r²SCAN run on amorphous InGaZnO4 generated with a cooling rate of 270 K/ps, O atom (bonded to 3 In and 1 Ga; 2.78 Å from the defect) at an O vacancy holding two H (charge 0; as two H on metals; the missing O was bonded to 2 In and 1 Ga; nearest metals Ga at 1.8 Å, In at 2.3 Å, Zn at 2.8 Å, In at 2.9 Å and Zn at 3.5 Å) (remark: not checked against measurements; a learned potential made the glass; includes a lasting rearrangement of the glass; with the core hole its sign may differ) finished: initial-state contribution to the O 1s binding energy shift from the average over O atoms in the defect-free film = 0.40 eV, initial-state O 1s core-level binding energy shift relative to the same atom in the defect-free structure = -0.23 eV